Crystal & Space group & Case & Functional & Remark & Lattice thermal conductivity κ_L of an individual 100 nm crystallite along the a axis [W/mK] & Lattice thermal conductivity along the b axis within a single 100 nm grain [W/mK] & Grain-interior phonon thermal conductivity parallel to c at 100 nm grain size [W/mK] \\
\hline
ErO4Ta & C2/c & 300 K & DFT (r2SCAN) & - & 5.2 & 3.1 & 5.0 \\
BSe3V & R-3 & 300 K & r2SCAN+rVV10 & metallic, and in good metals electrons carry most of the heat; the lattice part leaves out scattering by electrons, so may be too high & 6.0 & 6.0 & 0.99 \\
Ni2PdF8 & C2/m & at 600 K & r2SCAN+U & - & 1.9 & 2.5 & 1.9 \\
O6SnTeZn & P321 & 300 K & DFT (r2SCAN) & - & 3.4 & 3.4 & 3.6 \\